* P21/c monoclinic phase of HfO2 with Sr dopants at 3.12% of cation sites and charge-neutralizing O vacancies at 1.56% of sites, polar-phase (001) in-plane lattice, ε∥ = -1%, this phase in its lowest-energy epitaxial orientation, single quasirandom Hf31SrO63 supercell: r²SCAN+rVV10 average Born effective charge of Sr 2.69 e, average Born effective charge of Hf 5.11 e, average Born effective charge of O -2.56 e